Relaxed structures from a DFT study of the aqueous oxidation of the Ge-H bond of Ge(SiH3)3-H (a cluster model of SiGe) by peracetic acid with HF; 3 further explicit waters, its parts already together, one-step oxidation

They can include metastable forms and fragments. Learned potentials proposed many of the starting structures.

The reactants' complex (2 C, 1 F, 1 Ge, 21 H, 6 O and 3 Si atoms, singlet), relaxed in B3LYP-D4 in a continuum of water:
34
pbc="F F F"
Si 2.238 1.621 1.103
Ge 0.94 -0.387 1.129
Si 2.349 -2.302 0.881
Si -0.244 -0.514 3.202
H -0.074 -0.383 -0.031
O -1.645 0.588 -2.699
O -0.346 0.064 -2.996
C 0.642 0.859 -2.543
C 1.98 0.268 -2.864
O 0.444 1.899 -1.947
F -2.885 -1.654 -2.174
O -3.151 0.561 1.001
O -2.647 -1.873 0.173
O -1.556 2.501 -0.048
H 3.121 1.694 -0.088
H 3.094 1.649 2.319
H 1.357 2.817 1.128
H 3.325 -2.368 2
H 3.103 -2.237 -0.398
H 1.542 -3.551 0.888
H 0.726 -0.654 4.32
H -1.047 0.715 3.433
H -1.159 -1.685 3.224
H -2.137 -0.263 -2.525
H 2.661 1.074 -3.17
H 1.913 -0.502 -3.643
H 2.374 -0.187 -1.941
H -2.534 1.248 0.64
H -1.725 -2.101 0.375
H -3.169 0.706 1.959
H -2.774 -1.775 -1.117
H -2.794 -0.948 0.549
H -0.981 2.901 0.623
H -0.943 2.22 -0.761

The products' complex (2 C, 1 F, 1 Ge, 21 H, 6 O and 3 Si atoms, singlet), relaxed in B3LYP-D4 in a continuum of water:
34
pbc="F F F"
Si 2.703 -1.875 1.469
Ge 0.979 -0.228 1.763
Si 1.774 2.031 1.614
Si -0.481 -0.629 3.627
H 0.561 0.08 -1.118
O -0.106 -0.377 0.255
O 1.102 0.27 -1.958
C 0.915 1.467 -2.477
C 1.801 1.756 -3.654
O 0.102 2.28 -2.034
F -3.776 0.71 -1.234
O -3.885 -1.935 -0.617
O -1.803 1.58 -0.245
O -1.355 -2.725 0.043
H 2.095 -3.227 1.385
H 3.642 -1.829 2.62
H 3.448 -1.595 0.215
H 2.526 2.22 0.348
H 2.676 2.29 2.765
H 0.634 2.98 1.658
H 0.272 -0.456 4.895
H -1.608 0.337 3.585
H -1.018 -2.012 3.559
H -0.539 -1.274 0.169
H 1.737 0.933 -4.382
H 2.845 1.807 -3.305
H 1.523 2.706 -4.124
H -4.27 -2.402 -1.374
H -1.277 0.799 0.088
H -3.873 -0.987 -0.879
H -2.884 1.112 -0.805
H -1.186 1.939 -0.933
H -2.275 -2.484 -0.238
H -1 -3.261 -0.682
